When an Al vacancy in theta-aluminum oxide (charge -1, spin 1, on the Al site with 4 O at a mean 1.77 Å, about C2h symmetry, nucleus: Al with 6 O at 1.89 to 1.96 Å, part of the defect, 3.61 Å from the atom with the most spin) is calculated with PBEsol on HSE06 geometries (remark: the isotropic part lacks core polarization), the a_iso(²⁷Al) is -2.92 MHz and the ²⁷Al dipolar hyperfine coupling b (A∥ = a_iso + 2b) is 0.34 MHz.
We ran rev-vdW-DF2//r²SCAN+rVV10 on the etch step (*O)2SiF2 + NH3(g) → (*O)SiF2(NH2) + *OH (NH3 breaking the Si-O back bond) on α-quartz SiO2(0001) with 9.7 geminal silanols per nm² (1.44 nm² cell) (remark: r2SCAN+rVV10 missed its lab check on barriers; a higher saddle may lie on the way) and found that its activation energy from the adsorbed state is 1.61 eV, its relative TS energy (separated reactants = 0) is 0.82 eV and its reverse barrier is 0.27 eV.
We ran r²SCAN+rVV10 on the reaction Si-OH + NH3 → Si-NH2 + H2O of one molecule with one Si-OH bond in SiO2 (amorphous, Si:OH = 6:1, model formula Si36O75H6) (at one 1.61 Å bond picked as typical, with the attacked Si bonded to 4 O, and the leaving O to 1 H and 1 Si at an angle of 125° to the bond, at the transition state) (remark: the glass is a bond-switching model) and found that its attacked-Si Bader charge is 3.24 e, its Bader effective charge of the departing O atom is -1.32 e, its Bader charge of the molecule-derived N is -1.53 e and its q_Bader(transferred H) is 0.57 e.
When an F atom (bonded to 3 Hf of the surface) of reacted WF6 (split into F5W (on Hf and O) and F (on Hf)) on clean m-HfO2(-111) (surface coverage 0.76 nm⁻²) is calculated with r²SCAN+rVV10 (remark: other products may be lower), the shortest adsorbate–surface F–Hf distance is 2.18 angstrom, the length of the longest bond from fluorine to surface hafnium is 2.34 angstrom and the height h above the top non-H atom of the adsorbate-free slab is -1.5 angstrom.
We ran dielectric-dependent range-separated hybrid r²SCAN on OH substituting for Se in freestanding monolayer 2H-MoSe2 and found that its ground-state charge for electron chemical potential at midgap is 1 e, its most positive stable charge state is 1 e and its lower limit of the stable charge-state range is -1 e.
We ran r²SCAN ΔSCF on r²SCAN+rVV10 geometries on an Os atom (bonded to 4 O) of gaseous osmium tetroxide (OsO4) (isolated molecule) (remark: its lab check passed, but lacked some of these elements; its calibration, in a metal, may not carry over; functionals disagree widely; less sure for a transition metal in a compound) and found that its EB(Os 4f7/2) (E_vac = 0, calibrated to one experimental line) is 65.15 eV.
When an O atom (bonded to 3 In; to 3 In and 1 Zn without the defect; 2.19 Å from the defect) at an O vacancy (charge +2; the missing O was bonded to 2 In, 1 Ga and 1 Zn; nearest metals In at 2.0 Å, Zn at 2.1 Å, Ga at 2.3 Å, In at 2.8 Å and In at 2.8 Å) in amorphous phase of InGaZnO4 (3 K/ps quench) is calculated with r²SCAN (remark: not checked against measurements; a learned potential made the glass; includes a lasting rearrangement of the glass; without the cell's charged background, about 0.2 eV higher per unit of positive charge; with the core hole its sign may differ), the O 1s binding energy shift in the initial-state approximation, relative to the O mean in the pristine film is 0.23 eV and the initial-state O 1s core-level shift (CLS) from the same atom's binding energy in the pristine structure is 0.08 eV.
When cubic Li2AuIn (F-43m, cubic) is calculated with TASK (remark: not checked against measurements), the resistivity–mean free path product, constant-λ approximation is 9.95 ×10⁻¹⁶ Ω m².
We ran r²SCAN with HSE06 band edges on Mg at an interstitial site in monoclinic Al7BN8 (Cm, monoclinic) (ordered alloy, under the most favorable growth conditions for the defect, Δμ_Mg = 0 eV relative to the elemental phase) (remark: a lower state may be missing; not checked against measurements) and found that its formation energy (charge +2, Fermi level at VBM) is -3.30 eV and its formation energy with the Fermi level at midgap is 1.79 eV.
When the electron-induced dipolar dissociation of gaseous GaH2Cl into H⁻ and GaHCl⁺ is calculated with B2GP-PLYP-D3(BJ)//ωB97X-D3(BJ) (remark: not checked against measurements), the thermochemical threshold at 0 K is 10.24 eV.
We ran DD-PBE0 on molecular H2 at an interstitial site in a-Ga-Zn-O (Ga:Zn atomic ratio 2:1) (vs. gas-phase H2, Fermi level set to the CB edge) (remark: a learned potential made the glass; not checked against measurements) and found that its standard deviation of the formation energy of intact H2 over void-adjacent sites in charge state 0 is 0.09 eV.
We ran GGA-PBEsol on the Cu(111) (fcc)/OsSi(110) (CsCl-type) contact (stacking listed from the bottom, 18:8 coincidence supercell, up to 1.5% strain, close-packed rows aligned) (remark: the same calculation in r2SCAN missed its lab check; an idealized interface) and found that its work of adhesion between the lower Cu and the upper OsSi is 2.93 J/m².
When an isolated neutral Rb–Hf atom pair (lowest state found, V(r)/(Z_1Z_2e²/4πε_0r)) is calculated with scalar-relativistic r²SCAN (remark: not checked against measurements; lacks spin-orbit coupling, which matters here), the interatomic screening function at 1.8 Å separation is 0.000472, the interatomic screening function at 2 Å separation is 0.000251, the interatomic screening function at 2.2 Å separation is 0.000131, the interatomic screening function at 2.4 Å separation is 6.41e-05, the interatomic screening function at 2.6 Å separation is 2.31e-05 and the interatomic screening function at 2.8 Å separation is -3.07e-06.
We ran optB88-vdW//rev-vdW-DF2 on the reaction C2H2* → 2 CH* on Ir(111) precovered with 23.3 B per nm² (1.03 nm² cell) (remark: the same calculation in rev-vdW-DF2 missed its lab check on clean surfaces' barriers; the surface itself rearranges; the layer rearranges into a lower form than its reference; the saddle has no imaginary mode on a rigid slab; the layer rearranges into a higher form than its reference, and a lower one may exist; the search may have missed a lower arrangement of the layer) and found that its reverse activation barrier from the separately adsorbed products is 2.75 eV.
We ran optB88-vdW//rev-vdW-DF2 on CH3CC adsorbed on the (110) facet of Al3Ta with Al as the terminating layer (remark: the same calculation in rev-vdW-DF2 missed its lab check) and found that its ΔE_form (ref. CH4(g) and H2(g)) is 3.66 eV.
We ran PBEsol ΔSCF on r²SCAN+rVV10 geometries on a Si atom (in ClH2Si; bonded to 2 H and Cl, and to N of the surface) of the adsorbed product of the step N-H* + SiH2Cl2 → N-SiH2Cl* + HCl on β-Si3N4(0001) with 6.0 NH2 and 6.0 NH per nm² (coverage 0.67 per nm²) (remark: its lab check passed, but had no case like this; the product may have lower forms) and found that its Si 2p3/2 binding energy (referenced to the vacuum level of the adsorbate-free surface, calibrated to one measured line) is 105.78 eV and its Si 2p3/2 CLS relative to the substrate component is 1.23 eV.
When the gas-phase reaction SbH2Et → SbH3 + C2H4 is calculated with ωB97M-V//PBE0-D3(BJ) (remark: not checked against measurements), the enthalpy of reaction at 298 K is 100.8 kJ mol⁻¹, the Gibbs free energy of reaction at 298 K and 1 bar is 60 kJ mol⁻¹, the Gibbs free energy of reaction at 500 K and 1 bar is 32 kJ mol⁻¹ and the Gibbs free energy of reaction at 700 K and 1 bar is 5 kJ mol⁻¹.
We ran optB88-vdW//rev-vdW-DF2 on atomic F on F-precovered Mo(321) (7.2 F/nm²) (lateral cell area: 1.11 nm²) (remark: the same calculation in rev-vdW-DF2 missed its lab check on clean surfaces) and found that its E_ads (negative if bound) is -5.19 eV and its ΔΔE_ads vs. clean surface (positive = weaker binding) is 0.60 eV.
When a C atom (in CF; bonded to F, and to 2 Ni and 2 Al of the surface) of reacted CF2 (split into CF (on Al and Ni) and F (on Al)) on bare, unpassivated (110) NiAl (surface coverage 1.08 nm⁻²) is calculated with r²SCAN on r²SCAN+rVV10 geometries (remark: other products may be lower), the Bader atomic charge q(C) in the electronic ground state is -0.68 e, the Bader charge of C with the core hole (hole charge included) is -0.93 e and the ΔN_Bader of the adsorbate (core-hole state minus ground state, overestimates charge transfer) is 1.00.
We ran detailed balance with unit sticking on rev-vdW-DF2 on cyclic CH2CH2CH2CHCH adsorbed on Si-terminated NbSi2(10-12) (remark: this method missed its lab check on binding energies) and found that its base-10 logarithm of the desorption rate constant in s⁻¹ at 200 °C is 6.7, its base-10 logarithm of the desorption rate constant in s⁻¹ at 300 °C is 8.6 and its base-10 logarithm of the desorption rate constant in s⁻¹ at 400 °C is 9.9.
When an isolated neutral Li–Na atom pair (lowest-lying electronic state obtained) is calculated with scalar-relativistic r²SCAN, the highest occupied molecular orbital (HOMO) energy at r = 0.05 Å is -4.97 eV, the highest occupied molecular orbital (HOMO) energy at r = 0.07 Å is -4.87 eV, the highest occupied molecular orbital (HOMO) energy at r = 0.1 Å is -4.84 eV, the highest occupied molecular orbital (HOMO) energy at r = 0.125 Å is -4.70 eV, the highest occupied molecular orbital (HOMO) energy at r = 0.15 Å is -4.50 eV and the highest occupied molecular orbital (HOMO) energy at r = 0.2 Å is -4.07 eV.
When an ordered alloy with boron at a site fraction x = 1/32 on the silicon sublattice of silicon (Fd-3m, cubic) (cell formula Si31B, SG I-43m, charge 0, tensile axis [111], other σij = 0) is calculated with r²SCAN, the bond distance r_Si–B (bond with the largest elongation, ε_tensile = 12.5%) is 2.317 angstrom, the bond distance r_Si–B (bond with the largest elongation, ε_tensile = 15%) is 2.413 angstrom, the bond distance r_Si–B (bond with the largest elongation, ε_tensile = 16.2%) is 2.475 angstrom and the bond distance r_Si–B (bond with the largest elongation, ε_tensile = 16.9%) is 2.600 angstrom.
We ran HSE on an O vacancy near the interface of SiO2 on Si(001) (model 2) (1.4 Å into the Si from interface 1, total charge 0, reaction: Si-Si + H2 → Si-H + H-Si) (remark: one path at one site in one model; may include a change elsewhere in the stack; the reactants have a lower arrangement; not checked against measurements) and found that its activation energy of the forward reaction is 2.16 eV and its energy change of the reaction (products minus reactants) is 0.26 eV.
We ran r²SCAN+rVV10 on a freestanding HfO2 membrane with (100) faces and 6 cation layers, derived from the polar oIII polymorph (Pca2_1) (polar axis along c, 1×2 supercell, clean surfaces, 2 Gd substituting for Hf in the second cation layer, 1 O vacancy, both per 51 Å² supercell) (remark: not checked against measurements) and found that its effective coordination number averaged over Gd sites is 5.9, its mean distance from Gd to its bonded neighbours is 2.260 angstrom, its average Bader effective charge of Gd is 2.08 e, its d_min(Gd–Gd) is 3.64 angstrom, its shortest Gd–V_O distance is 1.98 angstrom and its average bond vector change in regions remote from the dopants is 0.02 angstrom.
We ran one-shot HSE06 on r²SCAN+rVV10 orbitals and geometries on a free-standing (001) film of 6 cation layers cut from monoclinic (P21/c) ZrO2 (with 1 HCl taken up on each face per 27 Å² cell) (remark: not checked against measurements; sensitive to the arrangement of H; the k-mesh can miss a band edge) and found that its IP (surface with the higher vacuum level) is 8.07 eV, its surface ionization potential on the side where the vacuum level lies lower is 8.03 eV, its χ (face with higher E_vac) is 2.99 eV, its electron affinity of the surface with the lower vacuum level is 2.96 eV and its computed electronic band gap (counting any surface states) is 5.1 eV.
We ran r²SCAN on r²SCAN+rVV10 geometries on an O atom (bonded to C, and to Ru of the surface; O-C 1.18 Å, O-surface Ru 2.39 Å) of intact adsorbed W(CO)6 on bare, unpassivated (110) RuAl (surface coverage 1.00 nm⁻²) (remark: at best metastable, as a reacted form is lower) and found that its Bader atomic charge q(O) in the electronic ground state is -1.19 e, its Bader charge of O with the core hole (hole charge included) is -0.77 e and its ΔN_Bader of the adsorbate (core-hole state minus ground state, overestimates charge transfer) is 0.81.
When a Ga atom (bonded to 4 O; 3.49 Å from the defect) at an O vacancy holding one H (charge -1; as H on metal; the missing O was bonded to 3 Ga; nearest metals Ga at 1.6 Å, Ga at 1.8 Å, Ga at 2.1 Å, Ga at 3.4 Å and Ga at 3.4 Å) in amorphous GaZnO_x (Ga/Zn = 5/1) is calculated with LAK on r²SCAN geometries (remark: such values missed their lab check; a learned potential made the glass; metals trap two of the electrons, and in HSE06 such forms are almost never as stable as charge +1), the ⁷¹Ga QCC (C_Q) is 21.3 MHz.
When interstitial N diffusion in bixbyite indium(III) oxide (path: the lowest for long-range travel, charge +3) is calculated with r²SCAN (remark: a rival form or path lies close; not checked against measurements), the lowest principal value of the elastic dipole difference, saddle point minus orientation-averaged ground state (positive = expansive) is -8.0 eV, the intermediate principal value of the saddle-point elastic dipole tensor relative to the orientation-averaged ground state (positive = expansive) is -5.7 eV and the ΔP_max, largest principal elastic dipole of the transition state after subtracting the orientation-averaged ground-state dipole (positive for dilatation of the crystal) is 3.5 eV.
We ran harmonic transition-state theory on optB88-vdW//rev-vdW-DF2 on CHCHCHCCHO(ads) → CHCHCHCCO(ads) + H(ads) on the Cu(111) surface (remark: the same calculation in rev-vdW-DF2 missed its lab check on barriers) and found that its decadic logarithm of the forward rate coefficient in s⁻¹ at 200 °C is 4.4, its decadic logarithm of the forward rate coefficient in s⁻¹ at 300 °C is 6.1, its decadic logarithm of the forward rate coefficient in s⁻¹ at 400 °C is 7.2 and its log₁₀(k_−1/s⁻¹), reverse step, per site with θ = 1 for each reacting adsorbate, T = 300 °C is 9.2.
When the Al(CH3)F* fragmentation step giving AlF* + CH3* on an Rh(111) slab is calculated with r²SCAN+rVV10//rev-vdW-DF2 (remark: this method puts whole depositions too far uphill; the slab's lower magnetic state isn't used), the ΔE_rxn (species adsorbed separately) is -0.21 eV.
When a Ga atom (with a share of the trapped electrons; neighbours O at 1.85, 1.87 and 1.97 Å; nearest metal Ga at 2.97 Å; 1.62 Å from the defect) at an O vacancy (charge 0; the missing O was bonded to 2 In and 1 Ga; nearest metals Ga at 1.6 Å, In at 2.0 Å, In at 2.2 Å, Ga at 3.0 Å and In at 3.5 Å) in amorphous InGaO_x (In/Ga = 3/1) is calculated with HSE06 ΔSCF on r²SCAN geometries (remark: not checked against measurements; a learned potential made the glass), the gallium 2p core-level binding energy minus its mean value in the film without defects is -0.62 eV.
When gaseous V(NMe2)3 (name: tris(dimethylamido)vanadium) is calculated with PBE0-D3(BJ)//ωB97X-D3(BJ) (remark: not checked against measurements), the vertical ionization potential is 6.47 eV, the adiabatic ionization energy is 5.89 eV, the AEA is 0.57 eV and the anion VDE is 1.19 eV.